- BN [F-43m], vacancy of N next to interstitial H, charge +1, spin 1/2, about C3v symmetry, nucleus: B with 1 H at 1.22 Å and 3 N at 1.54 Å, 1.22 Å from the atom with the most spin: HSE06 hybrid DFT quadrupole coupling eQVzz/h of ¹¹B -0.66 MHz, field-gradient asymmetry η 0.00, net spin on the atom (in its Voronoi cell) 0.132 electrons, net s spin on the atom (in its PAW sphere) 0.031 electrons, net p spin on the atom (in its PAW sphere) 0.134 electrons